1. Al₄Ag₅ (C2/m, no. 12): r2SCAN ħω_p (intraband, unscreened) 6.75 eV, lowest principal unscreened plasma frequency 5.78 eV, lowest plasmon energy ħω_pl 10.62 eV, quasi-static Q_LSPR (−ε1/ε2) at 633 nm 0.73, absorptance averaged over the solar spectrum in the opaque limit 26 %, visible light transmission (VLT) through a 10 nm film 19 %